Compound & Space group & Case & Functional & Remark & Orientationally averaged effective hole mass (harmonic average) [m0] \\
\hline
monoclinic ordered ThSe$_{0.5}$S$_{2.5}$ & Pm & free-standing 2D crystal, 2 layers & r2SCAN+rVV10 & - & 0.795 \\
Mg2PbO4 & Fd-3m & - & PBEsol+D3(BJ) & - & 1.555 \\
monoclinic ordered ZnS$_{0.5}$Se$_{0.25}$Te$_{0.25}$ & Cm & - & DFT (LDA) & - & 0.232 \\
Al2AsSb & P3m1 & - & DFT-PBEsol & doubtful: the gap is so narrow that the bands may be inverted & 0.220 \\
Ba2MoWO8 & I-4 & - & SCAN & doubtful & 3.114 \\
orthorhombic Ca2 F6 Sr1 & Immm & - & DFT-PBE & doubtful & 2.189 \\
MgCd2Cl6 & P-31m & sheet, 3 layers & PBE+D3(BJ) & doubtful & 1.347 \\
CdCl2 & P-4m2 & sheet, 2 layers & PBE+D3(BJ) & doubtful & 1.423 \\